{"formula": "bare Si0.5Ge0.5(100), with buckled dimers (p(2×2))", "case": "O atom (bonded to Mo, and to Si of the surface) of intact adsorbed MoO2Cl2, coverage 0.82 per nm²", "xc": "r2SCAN+rVV10", "remark": "one random arrangement of the alloy; at best metastable, as a reacted form is lower", "O–Mo bond length [angstrom]": 1.84, "O–Si(surf) bond length [angstrom]": 1.73, "vertical position with respect to the top non-H surface atom prior to adsorption [angstrom]": 1.0}